First-principles data

a-Hf27.9Ti4La1.7O66.4 was studied in DFT (r2SCAN) (remark: a learned potential made the glass), where its static dielectric constant ε_0 equals 20.0.
Ti0.6Zr0.28Mg0.12O1.88 glass was studied in DFT (r2SCAN) (remark: a learned potential made the glass), where its static dielectric constant ε_0 equals 24.9.
Se0.4S0.23Sb0.21Ge0.16 glass was studied in r²SCAN with HSE06's shift (remark: a learned potential made the glass), where its index of refraction (n) for 1550 nm light equals 2.658.
Within r²SCAN with HSE06's shift, amorphous Ge40As22Se38 (remark: a learned potential made the glass) is found to have an index of refraction (n) for 1550 nm light of 3.912.
Te0.36Ge0.34Se0.3 glass was studied in DFT (r2SCAN) (remark: a learned potential made the glass), where its static dielectric constant ε_0 equals 17.5.
Within r²SCAN+rVV10, Zr0.57Hf0.32Al0.11O1.95 glass (remark: a learned potential made the glass) is found to have a material density of 6.590 g cm⁻³, an E of 146 GPa, a mean cation coordination number of 6.25, an average distance between bonded atoms of 2.094 angstrom and a formation energy per atom of -3.64 eV per atom.
Within DFT (r2SCAN), Hf0.5Nb0.5O2.25 glass (remark: a learned potential made the glass) is found to have a static dielectric constant ε_0 of 19.4.
InZnSnOx glass (In:Zn:Sn = 69:23:8) was studied in r²SCAN with HSE06's shift (remark: a learned potential made the glass), where its index of refraction (n) for 633 nm light equals 2.143.
Se0.64Te0.14Ga0.13In0.09 glass was studied in r²SCAN+rVV10 (remark: a learned potential made the glass), where its material density equals 4.898 g cm⁻³, its E equals 22.0 GPa, its average distance between bonded atoms equals 2.537 angstrom and its formation energy per atom equals -0.278 eV per atom.
Sn0.54In0.37Mg0.09O1.72 glass was studied in DFT (r2SCAN) (remark: a learned potential made the glass), where its static dielectric constant ε_0 equals 15.2.
Within r²SCAN with HSE06's shift, silicon aluminum oxynitride glass (Si0.6Al0.4O0.919N0.587) (remark: a learned potential made the glass) is found to have a theoretical Tauc-plot optical bandgap of 5.19 eV and an index of refraction (n) for 633 nm light of 1.766.
Zr0.5Si0.4Sc0.1O1.95 glass was studied in r²SCAN with HSE06's shift (remark: a learned potential made the glass), where its theoretical Tauc-plot optical bandgap equals 5.43 eV and its index of refraction (n) for 633 nm light equals 1.916.
hafnium aluminum oxynitride glass (Hf0.77Al0.23O0.884N0.667) was studied in DFT (r2SCAN) (remark: a learned potential made the glass), where its static dielectric constant ε_0 equals 21.8.
amorphous Zr45La44Al11 oxide was studied in DFT (r2SCAN) (remark: a learned potential made the glass), where its static dielectric constant ε_0 equals 23.5.
indium tin zinc oxide glass (Sn/(In+Sn+Zn) = 0.15, Zn/(In+Sn+Zn) = 0.05) was studied in DFT (r2SCAN) (remark: a learned potential made the glass), where its static dielectric constant ε_0 equals 16.5.
silicon-hydrogen glass (73 at.% Si and 27 at.% H, ρ = 1.936 g/cm³) was studied in DFT (r2SCAN) (remark: a learned potential made the glass), where its static dielectric constant ε_0 equals 12.7.
Se0.426Ge0.31Te0.134Ga0.13 glass was studied in hybrid DFT (HSE06) (remark: a learned potential made the glass), where its theoretical E_g excluding tail states equals 1.85 eV.
glassy Fe0.52P0.22Co0.18B0.08 was studied in DFT (r2SCAN) (remark: a learned potential made the glass), where its material density equals 7.053 g cm⁻³, its average CN equals 11.5, its average distance between bonded atoms equals 2.482 angstrom and its formation energy per atom equals -0.128 eV per atom.
Within r²SCAN with HSE06's shift, amorphous Si70Y16Mg14 oxynitride with 69% N (remark: a learned potential made the glass) is found to have a theoretical Tauc-plot optical bandgap of 4.43 eV and an index of refraction (n) for 633 nm light of 1.978.
Within DFT (r2SCAN), Ti0.7Nb0.3O2.15 glass (remark: a learned potential made the glass) is found to have a static dielectric constant ε_0 of 25.6.
aluminum silicon oxynitride glass (Al0.8Si0.2O1.204N0.264) was studied in r²SCAN+rVV10 (remark: a learned potential made the glass), where its material density equals 3.086 g cm⁻³, its E equals 163 GPa, its mean cation coordination number equals 4.41, its average distance between bonded atoms equals 1.801 angstrom and its formation energy per atom equals -2.78 eV per atom.
Within r²SCAN+rVV10, amorphous In40Sn24Ga23Zn13 oxide (remark: a learned potential made the glass) is found to have a material density of 6.362 g cm⁻³, an E of 115 GPa, a mean cation coordination number of 5.26, an average distance between bonded atoms of 2.061 angstrom and a formation energy per atom of -1.80 eV per atom.
Within DFT (r2SCAN), Ta0.73Zr0.27O2.37 glass (remark: a learned potential made the glass) is found to have a static dielectric constant ε_0 of 20.7.
amorphous Ge25In7Se68 was studied in r²SCAN with HSE06's shift (remark: a learned potential made the glass), where its index of refraction (n) for 1550 nm light equals 2.545.
silicon aluminum oxynitride glass (Si0.61Al0.39O1.182N0.415) was studied in r²SCAN with HSE06's shift (remark: a learned potential made the glass), where its theoretical Tauc-plot optical bandgap equals 5.50 eV and its index of refraction (n) for 633 nm light equals 1.713.
Within DFT (r2SCAN), ZnInOx glass (Zn:In = 70:30) (remark: a learned potential made the glass) is found to have a static dielectric constant ε_0 of 13.1.
Within DFT (r2SCAN), Zn0.46In0.26Hf0.15Ga0.13O1.34 glass (remark: a learned potential made the glass) is found to have a static dielectric constant ε_0 of 15.1.
Within r²SCAN with HSE06's shift, amorphous In63Si26Sn11 oxide (remark: a learned potential made the glass) is found to have an index of refraction (n) for 633 nm light of 1.924.
silicon magnesium tantalum oxynitride glass (Si0.42Mg0.38Ta0.2O1.167N0.369) was studied in hybrid DFT (HSE06) (remark: a learned potential made the glass), where its theoretical electronic gap counting tail states equals 4.10 eV.
Ti0.53Nb0.47O2.23 glass was studied in DFT (r2SCAN) (remark: a learned potential made the glass), where its static dielectric constant ε_0 equals 26.4.
Within DFT (r2SCAN), Sn0.58Mg0.2In0.16W0.06O1.78 glass (remark: a learned potential made the glass) is found to have a static dielectric constant ε_0 of 14.5.
Within DFT (r2SCAN), amorphous In62Zn22Sn16 oxide (remark: a learned potential made the glass) is found to have a static dielectric constant ε_0 of 15.0.